ScYN2 (P4/mmm), +1.8% shear strain between [001] and [110]
functional: WC
softest optical mode frequency at q = 0 (negative if unstable): -157.4 cm⁻¹

Ta3HfSi3Ge (Pm)
functional: MACE-MPA-0 (machine-learned potential)
softest optical mode frequency at q = 0 (negative if unstable): 86.35 cm⁻¹

PbGeC2 (P-4m2), -1% uniaxial strain along [110]
functional: PBE+D3
softest optical mode frequency at q = 0 (negative if unstable): 139.9 cm⁻¹

In4Cu7Ni (P-3m1)
functional: PET-OMat-S (machine-learned potential)
softest optical mode frequency at q = 0 (negative if unstable): 25.13 cm⁻¹